Relaxed structures from a DFT study of Cu on Si's site at the Si core of the Frank partial of vacancy type in SiC (P63mc)

They can include metastable forms and reference structures, such as a clean host or a free molecule. Learned potentials proposed many of the starting structures, and made any amorphous part.

The defect in the dipole's cell (C360CuSi359, charge -2, net moment 1 μB), relaxed in r2SCAN:
720
Lattice="15.9459 -19.0004 0.0069 16.0182 19.0004 0.1043 0 0 12.3107" pbc="T T T"
Si 19.472 -8.428 0.047
C 14.19 -6.49 0.046
C 21.253 -8.988 0.053
Si 24.794 -8.012 0.07
C 19.475 -6.545 0.065
C 24.791 -6.141 0.072
Si 15.977 -5.929 0.061
Si 21.23 -5.85 0.068
Si 26.49 -5.196 0.081
C 16.02 -4.06 0.092
C 21.239 -3.998 0.081
C 10.702 -3.711 0.062
Si 17.787 -3.436 0.094
Si 12.542 -3.337 0.094
C 26.443 -3.222 0.09
C 17.854 -1.566 0.122
Si 16.122 -0.935 0.138
Si 21.336 -0.92 0.096
Si 19.53 1.539 0.145
C 8.987 2.869 0.116
C 14.287 3.414 0.148
C 19.488 3.413 0.123
Si 10.731 3.754 0.146
Si 21.262 3.943 0.111
Si 16.031 4.057 0.133
C 10.688 5.614 0.111
Si 7.121 5.755 0.065
C 21.282 5.821 0.097
C 16.008 5.933 0.111
Si 12.457 6.387 0.111
Si 17.774 6.565 0.102
C 7.13 7.663 0.064
C 12.465 8.267 0.093
C 17.767 8.46 0.085
Si 10.658 8.702 0.086
Si 15.992 9.081 0.086
C 10.659 10.586 0.071
C 12.68 -1.511 0.171
Si 10.973 -0.868 0.224
C 16.11 0.931 0.162
C 21.244 0.907 0.159
Si 14.381 1.552 0.187
C 11.035 0.921 0.282
Si 9.217 1.027 0.391
Si 6.356 0.229 1.224
C 7.995 -3.324 1.407
Si 4.458 -2.309 1.423
C 4.498 -0.358 1.351
Si 0.805 0.326 1.442
C 16.801 -16.749 1.481
C 18.628 -14.197 1.524
C 13.257 -14.023 1.513
Si 15.046 -13.479 1.521
Si 20.413 -13.513 1.549
C 15.051 -11.564 1.546
C 9.731 -11.117 1.524
Si 13.287 -10.828 1.54
C 7.944 -8.401 1.505
Si 11.511 -8.156 1.54
C 6.163 -5.683 1.479
Si 7.968 -5.233 1.464
C 2.632 -2.904 1.453
C 25.53 0.516 1.471
Si 27.323 0.548 1.549
C 6.353 2.288 1.48
Si 2.674 2.881 1.476
C 20.406 -11.583 1.574
Si 18.611 -10.991 1.562
C 18.598 -9.094 1.579
C 13.265 -8.934 1.556
C 23.924 -8.733 1.603
Si 16.829 -8.455 1.575
Si 22.12 -8.284 1.595
C 16.838 -6.568 1.598
C 22.117 -6.416 1.607
C 11.514 -6.271 1.556
Si 18.606 -5.932 1.606
Si 13.334 -5.835 1.587
Si 23.86 -5.652 1.604
C 18.635 -4.064 1.628
C 13.389 -3.985 1.628
C 23.826 -3.819 1.607
Si 15.175 -3.418 1.636
Si 20.392 -3.399 1.628
Si 9.813 -3.014 1.605
C 29.114 -2.918 1.588
Si 25.395 -2.783 1.606
Cu 24.01 -0.741 1.61
C 30.927 -0.3 1.567
C 27.436 2.549 1.592
Si 29.227 3.046 1.595
Si 8.038 3.314 1.629
Si 23.891 3.737 1.598
C 8.032 5.226 1.616
C 23.939 5.605 1.609
C 18.641 5.924 1.642
Si 25.755 5.976 1.615
Si 9.778 6.11 1.642
Si 15.125 6.542 1.646
Si 20.424 6.482 1.632
C 9.798 7.995 1.626
Si 7.983 8.39 1.605
C 15.119 8.43 1.629
C 20.419 8.374 1.619
Si 23.995 8.702 1.615
Si 13.326 8.958 1.628
Si 18.659 9.067 1.62
C 13.313 10.86 1.611
C 18.642 10.97 1.607
Si 11.503 11.335 1.606
Si 22.202 11.402 1.604
Si 16.859 11.633 1.606
C 11.485 13.259 1.598
C 16.843 13.556 1.591
Si 13.215 14.113 1.593
Si 18.64 14.17 1.582
Si 14.979 16.763 1.573
C 15.263 -1.554 1.676
C 20.472 -1.545 1.652
Si 13.541 -0.914 1.707
Si 18.725 -0.94 1.661
C 13.556 0.929 1.736
C 18.685 0.925 1.691
Si 22.176 1.419 1.707
Si 16.955 1.559 1.695
C 11.674 3.327 1.696
C 22.109 3.299 1.651
C 16.891 3.438 1.672
Si 13.407 3.996 1.683
Si 18.646 4.044 1.661
C 13.369 5.849 1.653
C 9.943 -1.179 1.793
Si 11.821 1.511 1.794
C 8.759 -0.069 2.041
C 7.281 -0.563 2.61
Si 7.179 -2.516 2.901
Si 3.573 0.305 2.926
C 14.072 -16.684 3.027
Si 15.891 -16.094 3.028
Si 8.845 -7.863 3.043
C 8.829 -5.959 3.021
Si 5.312 -4.955 3.011
C 5.346 -3.008 2.972
C 1.734 -0.324 2.97
Si 24.659 1.142 2.981
C 3.596 2.239 3.006
Si 5.409 2.911 3.029
C 15.928 -14.168 3.056
Si 17.722 -13.552 3.067
Si 12.386 -13.308 3.055
C 17.723 -11.634 3.095
C 12.385 -11.391 3.075
Si 15.947 -10.967 3.09
Si 21.268 -10.875 3.121
Si 10.635 -10.585 3.066
C 15.936 -9.073 3.108
C 21.253 -8.988 3.127
C 10.599 -8.688 3.073
Si 14.176 -8.369 3.101
Si 19.472 -8.429 3.124
Si 24.794 -8.013 3.139
C 14.19 -6.49 3.124
C 19.475 -6.546 3.143
C 24.791 -6.141 3.137
Si 15.977 -5.929 3.139
Si 21.23 -5.853 3.149
Si 10.656 -5.578 3.094
Si 26.491 -5.199 3.128
C 10.702 -3.712 3.14
C 26.445 -3.227 3.116
Si 28.163 -2.291 3.121
C 28.141 -0.257 3.11
Si 29.998 0.361 3.115
C 24.707 3.021 3.119
Si 26.561 3.294 3.129
C 5.39 4.876 3.08
Si 7.121 5.755 3.142
Si 23.082 6.295 3.148
C 7.13 7.663 3.141
C 10.659 10.585 3.143
C 21.304 10.834 3.144
C 15.973 10.985 3.148
Si 14.173 11.567 3.146
Si 19.54 11.577 3.142
C 14.147 13.505 3.132
C 19.529 13.501 3.124
Si 15.929 14.192 3.127
C 15.91 16.119 3.112
Si 17.732 16.751 3.096
C 16.02 -4.06 3.17
C 21.238 -4.001 3.167
Si 17.787 -3.436 3.172
Si 12.542 -3.337 3.171
Si 22.973 -3.276 3.162
C 17.855 -1.566 3.199
C 12.68 -1.511 3.248
C 23.077 -1.45 3.249
Si 16.123 -0.935 3.214
Si 21.339 -0.925 3.212
C 16.11 0.931 3.235
Si 19.547 1.539 3.232
C 8.987 2.869 3.193
C 14.288 3.414 3.224
C 19.492 3.412 3.201
Si 10.731 3.754 3.223
Si 21.265 3.943 3.189
Si 16.031 4.057 3.209
C 26.605 5.228 3.153
C 10.688 5.614 3.188
C 21.283 5.82 3.168
C 16.008 5.933 3.187
Si 12.457 6.387 3.188
Si 17.774 6.564 3.178
C 23.079 8.181 3.152
C 12.465 8.267 3.17
C 17.767 8.46 3.162
Si 10.658 8.702 3.162
Si 21.325 8.936 3.154
Si 15.992 9.081 3.163
Si 10.973 -0.868 3.301
C 21.28 0.908 3.268
Si 14.381 1.552 3.262
C 11.035 0.921 3.359
Si 9.217 1.027 3.468
Si 6.356 0.228 4.302
C 4.498 -0.359 4.429
Si 7.968 -5.233 4.542
C 7.995 -3.324 4.485
C 2.632 -2.905 4.531
Si 4.458 -2.309 4.501
Si 0.804 0.324 4.523
C 16.799 -16.751 4.561
C 18.627 -14.198 4.602
C 13.243 -14.04 4.591
Si 15.038 -13.489 4.598
Si 20.412 -13.513 4.627
C 15.046 -11.57 4.623
C 9.732 -11.114 4.602
Si 18.611 -10.992 4.641
Si 13.286 -10.828 4.618
C 13.265 -8.934 4.633
C 7.944 -8.401 4.582
Si 11.511 -8.156 4.618
C 11.514 -6.271 4.633
C 6.163 -5.684 4.557
C 30.924 -0.303 4.65
C 25.32 0.419 4.603
Si 27.22 0.514 4.639
C 6.353 2.288 4.558
Si 2.673 2.879 4.555
Si 14.976 16.76 4.65
C 20.406 -11.584 4.651
C 18.598 -9.095 4.657
C 23.925 -8.735 4.678
Si 16.829 -8.455 4.653
Si 22.117 -8.296 4.673
C 16.838 -6.568 4.676
C 22.113 -6.434 4.685
Si 18.605 -5.933 4.684
Si 13.334 -5.835 4.665
Si 23.86 -5.696 4.686
C 18.632 -4.066 4.708
C 13.388 -3.985 4.706
C 23.838 -3.893 4.691
Si 15.174 -3.418 4.713
Si 20.385 -3.399 4.708
Si 9.813 -3.014 4.682
Si 25.469 -2.938 4.697
C 29.11 -2.923 4.662
C 20.448 -1.546 4.745
Si 24.177 -1.087 4.676
Si 18.71 -0.937 4.745
C 27.386 2.51 4.669
Si 29.2 3.02 4.673
Si 8.038 3.314 4.707
C 22.097 3.333 4.738
C 16.89 3.439 4.749
Si 23.886 3.747 4.673
Si 18.645 4.044 4.738
C 8.032 5.226 4.693
C 23.94 5.613 4.679
C 13.369 5.848 4.73
C 18.641 5.925 4.718
Si 25.756 5.98 4.694
Si 9.779 6.109 4.719
Si 15.126 6.541 4.723
Si 20.424 6.484 4.707
C 9.799 7.993 4.703
Si 7.984 8.388 4.682
C 15.12 8.43 4.706
C 20.42 8.375 4.694
Si 23.995 8.702 4.691
Si 13.326 8.956 4.705
Si 18.659 9.067 4.697
C 13.313 10.859 4.687
C 18.642 10.97 4.684
Si 11.503 11.33 4.676
Si 22.202 11.402 4.681
Si 16.859 11.633 4.683
C 11.482 13.256 4.66
C 16.842 13.555 4.668
Si 13.213 14.108 4.667
Si 18.639 14.17 4.66
C 15.262 -1.554 4.752
Si 13.54 -0.914 4.784
C 13.555 0.929 4.812
C 18.677 0.926 4.765
Si 16.95 1.561 4.769
C 11.674 3.327 4.773
Si 13.407 3.996 4.759
C 9.943 -1.179 4.87
Si 11.82 1.511 4.871
Si 22.184 1.471 4.856
C 8.758 -0.069 5.119
C 7.281 -0.563 5.688
C 5.346 -3.009 6.05
Si 7.179 -2.516 5.979
C 1.733 -0.326 6.048
Si 3.573 0.304 6.003
C 14.056 -16.693 6.104
Si 15.882 -16.099 6.105
C 15.922 -14.172 6.133
Si 17.718 -13.555 6.144
Si 12.385 -13.306 6.134
Si 10.637 -10.583 6.143
Si 8.845 -7.863 6.121
C 8.829 -5.959 6.098
Si 5.312 -4.956 6.088
Si 24.463 1.244 6.079
C 3.596 2.238 6.084
Si 5.409 2.91 6.107
C 17.721 -11.636 6.172
C 12.388 -11.389 6.153
Si 15.944 -10.97 6.167
Si 21.267 -10.878 6.199
C 15.935 -9.075 6.186
C 21.252 -8.994 6.206
C 10.599 -8.687 6.151
Si 14.176 -8.369 6.178
Si 19.473 -8.43 6.202
Si 24.798 -8.027 6.222
C 14.189 -6.491 6.201
C 19.476 -6.546 6.221
C 24.8 -6.164 6.222
Si 15.976 -5.929 6.217
Si 21.233 -5.857 6.225
Si 10.656 -5.578 6.171
Si 26.514 -5.238 6.221
C 16.018 -4.061 6.248
C 21.243 -3.999 6.241
C 10.702 -3.712 6.217
Si 17.783 -3.436 6.25
Si 12.541 -3.337 6.249
Si 22.985 -3.304 6.228
C 26.492 -3.318 6.221
Si 28.16 -2.321 6.205
C 23.133 -1.419 6.242
C 28.094 -0.274 6.184
Si 29.974 0.352 6.189
C 24.713 3.079 6.204
Si 26.548 3.305 6.214
C 5.389 4.875 6.158
C 26.61 5.237 6.23
Si 7.122 5.755 6.22
C 21.279 5.832 6.249
Si 23.082 6.299 6.226
C 7.131 7.662 6.219
C 23.08 8.184 6.229
C 12.469 8.263 6.248
C 17.768 8.46 6.239
Si 10.662 8.698 6.239
Si 21.325 8.937 6.232
Si 15.993 9.08 6.241
C 10.665 10.579 6.221
C 21.304 10.834 6.222
C 15.973 10.984 6.225
Si 14.172 11.563 6.223
Si 19.539 11.577 6.22
C 14.144 13.502 6.209
C 19.528 13.5 6.202
Si 15.927 14.19 6.205
C 15.908 16.117 6.189
Si 17.731 16.749 6.173
C 17.845 -1.566 6.279
C 12.679 -1.511 6.325
Si 16.116 -0.934 6.293
Si 21.335 -0.913 6.277
C 16.107 0.932 6.311
Si 19.52 1.54 6.313
Si 14.379 1.553 6.339
C 8.987 2.87 6.27
C 14.286 3.414 6.302
C 19.486 3.416 6.28
Si 10.731 3.754 6.301
Si 21.255 3.961 6.272
Si 16.03 4.057 6.286
C 10.689 5.613 6.265
C 16.008 5.933 6.264
Si 12.459 6.385 6.266
Si 17.774 6.565 6.256
Si 10.973 -0.868 6.379
C 11.035 0.921 6.436
C 21.232 0.91 6.351
Si 9.217 1.027 6.546
Si 6.357 0.228 7.379
C 4.499 -0.359 7.506
C 16.795 -16.753 7.637
C 6.163 -5.684 7.634
Si 7.968 -5.233 7.62
C 7.995 -3.324 7.562
C 2.631 -2.906 7.608
Si 4.458 -2.31 7.578
Si 0.799 0.322 7.597
C 6.354 2.288 7.636
Si 2.671 2.878 7.631
C 18.625 -14.199 7.679
C 13.242 -14.041 7.668
Si 15.036 -13.491 7.676
Si 20.411 -13.514 7.704
C 15.046 -11.571 7.701
C 20.405 -11.585 7.73
C 9.734 -11.111 7.68
Si 18.61 -10.993 7.718
Si 13.287 -10.828 7.696
C 18.598 -9.095 7.735
C 13.265 -8.934 7.711
Si 16.828 -8.456 7.731
C 7.943 -8.401 7.66
Si 11.511 -8.155 7.696
C 11.514 -6.271 7.711
Si 13.333 -5.835 7.742
C 29.116 -2.93 7.744
Si 24.202 -1.079 7.742
C 30.914 -0.306 7.722
C 25.276 0.456 7.658
Si 27.187 0.519 7.712
C 27.38 2.513 7.747
C 16.841 13.555 7.746
Si 13.214 14.1 7.749
Si 18.638 14.169 7.737
Si 14.975 16.757 7.728
C 23.925 -8.741 7.759
Si 22.118 -8.298 7.751
C 16.838 -6.569 7.753
C 22.115 -6.435 7.762
Si 18.605 -5.934 7.761
Si 23.864 -5.7 7.761
C 18.633 -4.066 7.783
C 13.387 -3.985 7.784
C 23.84 -3.89 7.763
Si 15.172 -3.417 7.791
Si 20.386 -3.401 7.783
Si 9.813 -3.014 7.76
Si 25.483 -2.95 7.76
C 15.257 -1.553 7.83
C 20.461 -1.549 7.806
Si 18.712 -0.937 7.817
C 18.661 0.925 7.845
Si 16.941 1.561 7.848
Si 29.193 3.019 7.751
Si 8.039 3.314 7.784
C 22.095 3.342 7.811
C 16.887 3.44 7.827
Si 23.885 3.765 7.757
Si 13.407 3.995 7.838
Si 18.642 4.047 7.817
C 8.033 5.226 7.771
C 23.939 5.625 7.762
C 13.37 5.848 7.808
C 18.64 5.927 7.797
Si 25.757 5.983 7.772
Si 9.78 6.109 7.797
Si 15.127 6.54 7.801
Si 20.422 6.489 7.788
C 9.801 7.993 7.782
Si 7.985 8.385 7.761
C 15.123 8.427 7.784
C 20.419 8.378 7.774
Si 23.995 8.702 7.77
Si 13.33 8.952 7.783
Si 18.658 9.068 7.776
C 13.318 10.851 7.766
C 18.642 10.97 7.762
Si 11.508 11.318 7.762
Si 22.202 11.401 7.759
Si 16.858 11.632 7.761
C 11.493 13.23 7.754
C 9.944 -1.179 7.948
Si 13.537 -0.913 7.862
C 13.554 0.929 7.89
Si 11.82 1.511 7.949
Si 22.174 1.475 7.907
C 11.674 3.327 7.851
C 8.759 -0.069 8.197
C 7.281 -0.563 8.765
C 5.346 -3.009 9.127
Si 7.179 -2.516 9.057
C 1.734 -0.326 9.121
Si 3.573 0.304 9.079
C 14.056 -16.693 9.18
Si 15.882 -16.1 9.182
C 15.923 -14.172 9.211
Si 17.718 -13.555 9.222
Si 12.385 -13.306 9.212
C 12.388 -11.389 9.231
Si 15.944 -10.97 9.245
Si 10.637 -10.583 9.222
C 10.599 -8.687 9.229
Si 8.845 -7.863 9.199
C 8.829 -5.959 9.176
Si 10.656 -5.578 9.249
Si 5.312 -4.956 9.166
Si 24.453 1.244 9.188
C 3.596 2.238 9.16
Si 5.409 2.91 9.184
C 5.389 4.875 9.236
C 17.721 -11.636 9.25
Si 21.267 -10.878 9.277
C 15.935 -9.075 9.263
C 21.252 -8.993 9.284
Si 14.176 -8.369 9.256
Si 19.473 -8.43 9.279
Si 24.798 -8.025 9.3
C 14.189 -6.491 9.279
C 19.476 -6.546 9.298
C 24.799 -6.161 9.3
Si 15.976 -5.929 9.294
Si 21.233 -5.857 9.302
Si 26.513 -5.235 9.301
C 16.017 -4.061 9.324
C 21.243 -3.999 9.316
C 10.702 -3.712 9.295
Si 17.783 -3.436 9.326
Si 12.542 -3.337 9.327
Si 22.984 -3.302 9.299
C 26.49 -3.316 9.297
Si 28.16 -2.32 9.281
C 23.131 -1.419 9.267
Si 21.332 -0.912 9.343
C 28.094 -0.274 9.253
Si 29.974 0.352 9.261
C 8.987 2.869 9.348
C 24.712 3.081 9.285
Si 26.546 3.304 9.293
Si 21.256 3.959 9.348
C 26.61 5.237 9.308
C 10.689 5.614 9.344
Si 7.122 5.755 9.298
C 21.279 5.832 9.328
C 16.008 5.933 9.344
Si 23.081 6.299 9.309
Si 12.459 6.385 9.344
Si 17.774 6.565 9.335
C 7.131 7.662 9.298
C 23.079 8.184 9.309
C 12.469 8.264 9.326
C 17.768 8.461 9.318
Si 10.662 8.699 9.32
Si 21.325 8.937 9.311
Si 15.992 9.08 9.319
C 10.665 10.58 9.305
C 21.304 10.834 9.3
C 15.973 10.984 9.304
Si 14.172 11.564 9.303
Si 19.539 11.578 9.298
C 14.145 13.502 9.292
C 19.528 13.5 9.28
Si 15.927 14.19 9.284
C 15.909 16.117 9.268
Si 17.731 16.749 9.251
C 17.844 -1.566 9.35
C 12.68 -1.511 9.405
Si 16.115 -0.934 9.368
C 16.103 0.932 9.392
C 21.223 0.909 9.408
Si 19.516 1.54 9.385
Si 14.377 1.553 9.419
C 14.286 3.415 9.38
C 19.485 3.416 9.356
Si 10.731 3.754 9.379
Si 16.029 4.057 9.366
Si 10.973 -0.868 9.457
C 11.035 0.921 9.515
Si 9.217 1.027 9.624
Si 6.356 0.228 10.457
C 7.995 -3.324 10.64
C 4.498 -0.359 10.584
C 16.8 -16.751 10.712
C 13.244 -14.04 10.746
C 7.944 -8.401 10.738
C 6.163 -5.683 10.712
Si 7.968 -5.233 10.697
C 2.632 -2.905 10.686
Si 4.458 -2.309 10.656
Si 0.805 0.324 10.671
C 25.313 0.426 10.717
C 6.353 2.288 10.713
Si 2.674 2.879 10.708
C 18.627 -14.198 10.756
Si 15.038 -13.489 10.754
Si 20.412 -13.513 10.782
C 15.047 -11.57 10.779
C 20.406 -11.584 10.808
C 9.733 -11.113 10.757
Si 18.611 -10.992 10.795
Si 13.287 -10.828 10.773
C 18.598 -9.095 10.812
C 13.265 -8.934 10.789
C 23.925 -8.735 10.839
Si 16.829 -8.455 10.808
Si 22.117 -8.294 10.828
Si 11.511 -8.155 10.774
C 16.837 -6.568 10.83
C 22.113 -6.433 10.839
C 11.514 -6.271 10.789
Si 18.605 -5.933 10.839
Si 13.334 -5.835 10.82
Si 23.859 -5.691 10.836
C 23.837 -3.886 10.837
Si 9.813 -3.014 10.838
Si 25.465 -2.926 10.824
C 29.111 -2.923 10.826
Si 24.166 -1.07 10.809
C 30.927 -0.303 10.792
Si 27.212 0.513 10.787
C 27.386 2.51 10.826
Si 29.198 3.02 10.83
Si 23.885 3.749 10.838
C 8.033 5.226 10.849
C 23.94 5.615 10.845
Si 25.757 5.981 10.849
Si 7.984 8.389 10.84
Si 23.995 8.702 10.849
C 13.313 10.859 10.845
C 18.642 10.97 10.84
Si 11.502 11.332 10.847
Si 22.202 11.402 10.837
Si 16.859 11.633 10.839
C 11.482 13.258 10.848
C 16.842 13.555 10.824
Si 13.213 14.109 10.83
Si 18.639 14.17 10.815
Si 14.976 16.76 10.806
C 18.631 -4.066 10.859
C 13.388 -3.985 10.861
Si 15.174 -3.418 10.869
Si 20.384 -3.398 10.859
C 15.262 -1.553 10.909
C 20.445 -1.548 10.87
Si 13.54 -0.914 10.941
Si 18.707 -0.937 10.888
C 18.664 0.926 10.922
Si 22.194 1.456 10.941
Si 16.943 1.561 10.927
Si 8.038 3.314 10.862
C 11.674 3.327 10.929
C 22.097 3.33 10.882
C 16.887 3.44 10.906
Si 13.407 3.996 10.916
Si 18.643 4.045 10.895
C 13.369 5.848 10.887
C 18.641 5.926 10.876
Si 9.779 6.109 10.875
Si 15.125 6.541 10.88
Si 20.423 6.484 10.868
C 9.799 7.994 10.86
C 15.12 8.43 10.862
C 20.419 8.375 10.853
Si 13.326 8.957 10.861
Si 18.659 9.067 10.854
C 9.943 -1.179 11.026
C 13.556 0.929 10.97
Si 11.82 1.511 11.028
C 8.759 -0.069 11.274
C 7.281 -0.563 11.843
Si 7.179 -2.516 12.134
Si 5.312 -4.955 12.244
C 5.346 -3.008 12.205
C 1.734 -0.324 12.2
Si 3.573 0.305 12.157
C 3.597 2.239 12.238
C 14.073 -16.685 12.256
Si 15.891 -16.094 12.258
C 15.928 -14.168 12.288
Si 17.722 -13.552 12.299
Si 12.387 -13.306 12.289
C 17.723 -11.634 12.328
C 12.387 -11.389 12.308
Si 15.947 -10.967 12.322
Si 10.636 -10.584 12.299
C 15.935 -9.073 12.34
C 10.599 -8.688 12.307
Si 14.176 -8.369 12.334
Si 8.845 -7.863 12.277
C 8.829 -5.959 12.254
Si 10.657 -5.578 12.327
C 23.078 -1.433 12.269
C 28.151 -0.259 12.322
Si 30.001 0.359 12.332
Si 24.587 1.168 12.28
Si 5.41 2.911 12.261
C 5.39 4.876 12.313
C 15.91 16.119 12.345
Si 17.732 16.751 12.328
Si 21.268 -10.875 12.355
Si 22.973 -3.264 12.366
Si 28.164 -2.289 12.364
C 24.713 3.042 12.369
Si 26.559 3.296 12.376
C 26.608 5.232 12.384
Si 23.082 6.294 12.386
C 23.079 8.181 12.387
Si 21.325 8.936 12.389
C 21.304 10.834 12.378
C 15.973 10.985 12.382
Si 14.173 11.567 12.38
Si 19.54 11.577 12.376
C 14.147 13.506 12.368
C 19.529 13.501 12.357
Si 15.929 14.192 12.361
